First-principles data

NbNi₄(0 0 1) surface [Imma], 18.3 Å slab / MGGAC / work function φ 4.9 eV
NbVGe₂Sb₂ [P4mm] / r2SCAN+SOC / density of states within about 0.4 eV of the Fermi energy 0.279 states/eV per atom